Within HSE06+BSE, orthorhombic ordered Cd₀.₇₅Zn₀.₂₅S₀.₇₅Se₀.₂₅ in #38 is found to have a median optical transition energy of 5.243 eV.
Within DFT (r2SCAN), trigonal Al1 Li1 O8 W2 in #164 is found to have a median optical transition energy of 8.682 eV.
rhombohedral Al1 Cl1 S1 in #160 (uniaxial strain ∥ [112̄0]: +0.8%) was studied in r²SCAN+D3(BJ), where its median optical transition energy equals 8.523 eV, its total energy per atom referenced to zero strain equals 0.336 meV per atom and its uniaxial stress (+ tensile, − compressive) equals 0.675 GPa.
MgAl2SnO6 in P-3m1 (at 6 GPa) was studied in r²SCAN+D3(BJ), where its median optical transition energy equals 10.90 eV.